Calculated properties

When Cs2MnBr4 (space group Pnma) is calculated with r2SCAN+U+rVV10, the n(Cs 5p) per atom summed over filled states is 6.0, the occupied Cs 5p band centre relative to the VBM is -7.06 eV, the n(Mn 3d) per atom summed over filled states is 5.2, the occupied Mn 3d band centre relative to the VBM is -2.90 eV, the n(Br 4p) per atom summed over filled states is 5.7 and the occupied Br 4p band centre relative to the VBM is -1.54 eV.
We ran r2SCAN+rVV10 on monoclinic SnInF3 (space group P2_1/m) (remark: elastically unstable) and found that its elastic tensor component C44 is 5.9 GPa, its elastic tensor component C55 is 7.9 GPa, its elastic tensor component C66 is 13.7 GPa, its elastic tensor component C15 is -2.0 GPa, its elastic tensor component C25 is -2.3 GPa and its elastic tensor component C35 is 5.0 GPa.
We ran r2SCAN+rVV10 on tetragonal Zr2SiAsSe2 (space group P-4m2) and found that its mean energy of the filled arsenic 4p states measured from the Fermi level is -4.85 eV, its n(Se 4p) per atom summed over filled states is 4.5 and its mean energy of the filled selenium 4p states measured from the Fermi level is -4.40 eV.
We ran r2SCAN on TaNb14Mo (space group P4/mmm) and found that its CIELAB lightness L* is 79, its a* (CIELAB colour) is 2, its CIE 1976 b* coordinate is -2 and its metric chroma C*ab is 3.
When tetragonal BaK2SbH (space group P4/mmm) is calculated with r2SCAN+rVV10, the computed minimum direct band gap is 0.99 eV and the computed band gap including spin-orbit coupling is 0.64 eV.
We ran r2SCAN+rVV10 on monoclinic Ag6Te2Se (space group C2/c) and found that its mean atomic volume is 22 Å³/atom.
We ran r2SCAN on orthorhombic RhSrO2 (space group Cmcm) and found that its unscreened plasma frequency is 3.04 eV, its root-mean-square Fermi velocity is 4.61 ×10⁵ m/s, its ρ·λ is 30.1 ×10⁻¹⁶ Ω m², its lowest plasma frequency ωp is 0.45 eV, its max. plasma freq. is 5.20 eV and its best-axis ρλ is 10.8 ×10⁻¹⁶ Ω m².
When cubic BiPtHf6 (space group Pm-3) is calculated with r2SCAN, the unscreened plasma energy of the conduction electrons is 2.44 eV, the lowest plasmon energy is 15.90 eV, the negative of the ratio of the real to the imaginary part of the permittivity at 633 nm is 0.42, the solar energy absorption of an opaque layer is 38 %, the visible transmittance T_vis at a film thickness of 10 nm is 22 % and the interband ε2 averaged over 800–2500 nm is 49.
We ran r2SCAN on tetragonal InZn2La2 (space group P4/mbm) and found that its ΔEf is -0.5 eV/atom.
When tetragonal Rh3Fe2Mg (space group P4/mmm) is calculated with r2SCAN, the unscreened plasma energy of the conduction electrons is 4.55 eV, the lowest bare plasma energy over all polarisations is 3.66 eV, the solar energy absorption of an opaque layer is 42 %, the visible transmittance T_vis at a film thickness of 10 nm is 13 %, the width of the photon-energy range with hyperbolic dispersion is 0.00 eV and the interband ε2 averaged over 800–2500 nm is 23.
We ran r2SCAN on tetragonal Ga5IrU (space group P4/mmm) and found that its net magnetic moment μ is 0.0 μB per atom.
We ran r2SCAN on GdCmS3 (space group Pnma) and found that its hull distance is 0.0 meV atom⁻¹, its E_coh is 5.65 eV/atom, its ρ is 7.36 g/cm³, its net magnetisation is 0.00 μB per formula unit and its E_form (SOC) is -2.300 eV/atom.
We ran HSE06 on tetragonal InAgCaF6 (space group P4_2nm) and found that its computed minimum direct band gap is 4.21 eV and its computed band gap including spin-orbit coupling is 3.95 eV.
We ran r2SCAN+SOC on tetragonal Pt4Ti2HfSb4 (space group I-42m) and found that its r2SCAN gap with SOC is 0.91 eV.
We ran r2SCAN+rVV10 on Cs2PaUSe6 (space group Fm-3m) and found that its net magnetic moment μ is 0.0 μB per atom.
We ran r2SCAN on hexagonal Fe6Ge2B (space group P-62m) and found that its n(B 2p) per atom summed over filled states is 2.8 and its mean energy of the filled boron 2p states measured from the Fermi level is -4.69 eV.